{"compound": "COOH(a) → CO(a) + OH(a) on the molybdenum (110) surface", "method": "harmonic transition-state theory on RPBE//rev-vdW-DF2", "log10 of the forward rate constant in s⁻¹ (200 °C)": 9.2, "log10 of the forward rate constant in s⁻¹ (300 °C)": 9.8, "log10 of the forward rate constant in s⁻¹ (400 °C)": 10.3, "log10 of the backward rate constant in s⁻¹ (300 °C, per site at unit coverages)": -1.2}
{"compound": "CH₃OH(a) → CH₃O(a) + H(a) on the Ru(101̄5) facet", "method": "harmonic transition-state theory on r2SCAN+rVV10//rev-vdW-DF2", "remark": "the same calculation in rev-vdW-DF2 missed its lab check on barriers", "log10 of the forward rate constant in s⁻¹ (200 °C)": 10.1, "log10 of the forward rate constant in s⁻¹ (300 °C)": 10.6, "log10 of the forward rate constant in s⁻¹ (400 °C)": 10.9, "log10 of the backward rate constant in s⁻¹ (300 °C, per site at unit coverages)": 2.0, "log10 of the reaction probability per collision from the gas (300 °C)": 0.0}
{"compound": "CH₃CH₂CHC(a) → CH₃CHCHC(a) + H(a) on the Ir(211) facet", "method": "harmonic transition-state theory on r2SCAN+rVV10//rev-vdW-DF2", "remark": "the same calculation in rev-vdW-DF2 missed its lab check on barriers", "log10 of the forward rate constant in s⁻¹ (200 °C)": 8.5, "log10 of the forward rate constant in s⁻¹ (300 °C)": 9.3, "log10 of the forward rate constant in s⁻¹ (400 °C)": 9.8, "log10 of the backward rate constant in s⁻¹ (300 °C, per site at unit coverages)": 2.2}
{"compound": "the reaction SiBrCl* → SiCl* + Br* on Si-terminated NbSi2(10-12)", "method": "harmonic transition-state theory on optB88-vdW//rev-vdW-DF2", "remark": "the same calculation in rev-vdW-DF2 missed its lab check on barriers; the saddle has no imaginary mode on a rigid slab; the surface itself rearranges", "log10 of the forward rate constant in s⁻¹ (200 °C)": 11.3, "log10 of the forward rate constant in s⁻¹ (300 °C)": 11.4, "log10 of the forward rate constant in s⁻¹ (400 °C)": 11.6, "log10 of the backward rate constant in s⁻¹ (300 °C, per site at unit coverages)": 3.9}
{"compound": "the reaction Mo(NH)Cl4* → MoCl4* + NH* on Mo/N-terminated β-Mo2N(001)", "method": "harmonic transition-state theory on r2SCAN+rVV10//rev-vdW-DF2", "remark": "the same calculation in rev-vdW-DF2 missed its lab check on barriers", "log10 of the forward rate constant in s⁻¹ (200 °C)": 2.2, "log10 of the forward rate constant in s⁻¹ (300 °C)": 4.2, "log10 of the forward rate constant in s⁻¹ (400 °C)": 5.6}
{"compound": "*Al(N(CH₃)₂)2 + *NiCl₂ → *Al(N(CH₃)₂)2Cl + *NiCl step over the Al–Ni-terminated NiAl (110) facet", "method": "harmonic transition-state theory on optB88-vdW//rev-vdW-DF2", "remark": "the same calculation in rev-vdW-DF2 missed its lab check on barriers; a lower minimum lies just before the saddle", "log10 of the forward rate constant in s⁻¹ (200 °C, per site at unit coverages)": 13.0, "log10 of the forward rate constant in s⁻¹ (300 °C, per site at unit coverages)": 13.1, "log10 of the forward rate constant in s⁻¹ (400 °C, per site at unit coverages)": 13.1}
{"compound": "the reaction SiF* → F* + Si* on Si/Ti-terminated C54-TiSi2(131) (axes a < b < c)", "method": "harmonic transition-state theory on r2SCAN+rVV10//rev-vdW-DF2", "remark": "the same calculation in rev-vdW-DF2 missed its lab check on barriers; the saddle is mainly another motion than the bond's breaking", "log10 of the forward rate constant in s⁻¹ (200 °C)": 10.7, "log10 of the forward rate constant in s⁻¹ (300 °C)": 11.0, "log10 of the forward rate constant in s⁻¹ (400 °C)": 11.2, "log10 of the backward rate constant in s⁻¹ (300 °C, per site at unit coverages)": 3.7}
{"compound": "the reaction CH3CH(CH2)CH3* → CH3C(CH2)CH3* + H* on Al-terminated Al3Ta(110)", "method": "harmonic transition-state theory on RPBE//rev-vdW-DF2", "log10 of the forward rate constant in s⁻¹ (200 °C)": 3.5, "log10 of the forward rate constant in s⁻¹ (300 °C)": 5.2, "log10 of the forward rate constant in s⁻¹ (400 °C)": 6.4, "log10 of the backward rate constant in s⁻¹ (300 °C, per site at unit coverages)": 10.3}
{"compound": "reaction Zn(C2H5)(dmap)* → Zn(C2H5)* + dmap* on Cu(111)", "system": "dmap: 1-dimethylamino-2-propoxide", "method": "harmonic transition-state theory on r2SCAN+rVV10//rev-vdW-DF2", "remark": "the same calculation in rev-vdW-DF2 missed its lab check on barriers; DFT didn't follow the whole path", "log10 of the forward rate constant in s⁻¹ (200 °C)": 10.4, "log10 of the forward rate constant in s⁻¹ (300 °C)": 10.8, "log10 of the forward rate constant in s⁻¹ (400 °C)": 11.0, "log10 of the backward rate constant in s⁻¹ (300 °C, per site at unit coverages)": 7.8, "log10 of the reaction probability per collision from the gas (300 °C)": 0.0}
{"compound": "SiH₃N(C(CH₃)(NCH(CH₃)₂))(CH(CH₃)₂)* → iPr-amd* + SiH₃* on Co(0001)", "system": "iPr-amd: N,N'-diisopropylacetamidinate", "method": "harmonic transition-state theory on RPBE//rev-vdW-DF2", "remark": "the path may rise further; it probably has a faster way to split; only an estimate, as no saddle converged; further bonds break past the saddle; the reactant is unbound in this method, so this means little", "log10 of the forward rate constant in s⁻¹ (200 °C)": 1.8, "log10 of the forward rate constant in s⁻¹ (300 °C)": 3.4, "log10 of the forward rate constant in s⁻¹ (400 °C)": 4.6}
{"compound": "cleavage of fluorine from surface-bound PF₃, with PF₂ and F both staying adsorbed, on tetragonal MoSi₂(112) terminated by silicon", "method": "harmonic transition-state theory on r2SCAN+rVV10//rev-vdW-DF2", "remark": "the same calculation in rev-vdW-DF2 missed its lab check on barriers", "log10 of the forward rate constant in s⁻¹ (200 °C)": 11.7, "log10 of the forward rate constant in s⁻¹ (300 °C)": 11.9, "log10 of the forward rate constant in s⁻¹ (400 °C)": 12.0, "log10 of the backward rate constant in s⁻¹ (300 °C, per site at unit coverages)": 0.1, "log10 of the reaction probability per collision from the gas (300 °C)": -0.6}
{"compound": "the reaction AlH(N(CH3)2)* → Al(N(CH3)2)* + H* on Al/Sc-terminated Al3Sc(111)", "method": "harmonic transition-state theory on RPBE//rev-vdW-DF2", "log10 of the forward rate constant in s⁻¹ (200 °C)": 12.1, "log10 of the forward rate constant in s⁻¹ (300 °C)": 12.5, "log10 of the forward rate constant in s⁻¹ (400 °C)": 12.8, "log10 of the backward rate constant in s⁻¹ (300 °C, per site at unit coverages)": 8.7}
{"compound": "elementary step Al(C₂H₅)I* + * → Al(C₂H₅)* + I* on θ-CuAl₂(001) with Al termination", "method": "harmonic transition-state theory on RPBE//rev-vdW-DF2", "remark": "the saddle has no imaginary mode on a rigid slab", "log10 of the forward rate constant in s⁻¹ (200 °C)": 10.3, "log10 of the forward rate constant in s⁻¹ (300 °C)": 10.7, "log10 of the forward rate constant in s⁻¹ (400 °C)": 11.0, "log10 of the backward rate constant in s⁻¹ (300 °C, per site at unit coverages)": 11.8}
{"compound": "loss of one H atom from adsorbed SiHCl₃ to the surface, forming SiCl₃* and H*, on Si-terminated CoSi₂(111)", "method": "harmonic transition-state theory on rev-vdW-DF2", "remark": "this method missed its lab check on barriers", "log10 of the forward rate constant in s⁻¹ (200 °C)": 6.7, "log10 of the forward rate constant in s⁻¹ (300 °C)": 7.7, "log10 of the forward rate constant in s⁻¹ (400 °C)": 8.4, "log10 of the backward rate constant in s⁻¹ (300 °C, per site at unit coverages)": -0.9, "log10 of the reaction probability per collision from the gas (300 °C)": -5.2}
{"compound": "reaction Rh(MeCp)(chd)* + O* → Rh(MeCp)* + cyclo[CH(O)CHCH2CH2CHCH]* on Rh(211)", "system": "chd: 1,3-cyclohexadiene", "method": "harmonic transition-state theory on rev-vdW-DF2", "remark": "this method missed its lab check on barriers; the barrier may be too low, as DFT didn't follow the whole path; a lower minimum lies just before the saddle; DFT didn't follow the whole path", "log10 of the forward rate constant in s⁻¹ (200 °C, per site at unit coverages)": -2.7, "log10 of the forward rate constant in s⁻¹ (300 °C, per site at unit coverages)": 0.0, "log10 of the forward rate constant in s⁻¹ (400 °C, per site at unit coverages)": 1.9}
{"compound": "reaction Ir(acac)(CO)2* → Ir(CO)2* + acac* on Al/Ir-terminated IrAl(110)", "system": "acac: acetylacetonate", "method": "harmonic transition-state theory on RPBE//rev-vdW-DF2", "remark": "DFT didn't follow the whole path", "log10 of the forward rate constant in s⁻¹ (200 °C)": -4.0, "log10 of the forward rate constant in s⁻¹ (300 °C)": -1.3, "log10 of the forward rate constant in s⁻¹ (400 °C)": 0.6, "log10 of the backward rate constant in s⁻¹ (300 °C, per site at unit coverages)": -2.5, "log10 of the reaction probability per collision from the gas (300 °C)": -12.5}